According to r²SCAN+rVV10, a substrate-free ZrO2 film 8 cation layers thick, cut parallel to the (100) plane of the non-polar Pbcn crystal (indices based on a 5.0 × 5.6 × 5.2 Å unit cell, bare surfaces) (remark: not checked against measurements; the Pbcn crystal isn't quite a minimum; it may have no barrier to the lower form; only metastable) has an effective coordination number in cation layer 1 (counted from the surface, mean of both faces) of 4.8, an effective coordination number in cation layer 2 (counted from the surface, mean of both faces) of 6.4, an effective coordination number in cation layer 3 (counted from the surface, mean of both faces) of 5.9 and an effective coordination number in cation layer 4 (counted from the surface, mean of both faces) of 5.9.